DFT results

Task: estimate the r²SCAN+SOC result for the Cd_Mg defect in Mg2Rh5ZnB2 (P4/mbm) (1 in 8).
Answer: ΔE<sub>sub</sub> 1.1 eV

Task: estimate the DFT (PBEsol) result for molybdenum replacing chromium in HfCrAs (P31m, trigonal) (1 of 9 replaced).
Answer: ΔE<sub>sub</sub> -0.2 eV

Task: estimate the BEEF-vdW result for rhodium replacing titanium in hexagonal zinc metatitanate (1 of 8 replaced) (remark: doubtful: it includes the strain energy of another functional's geometry).
Answer: ΔE<sub>sub</sub> 7.7 eV

Task: estimate the hybrid DFT (HSE06) result for aluminum replacing tin (site 2 of 2) in Ag<sub>2</sub>Sn<sub>3</sub>Se<sub>8</sub> (C2/m, monoclinic) (1 of 6 replaced).
Answer: ΔE<sub>sub</sub> -0.7 eV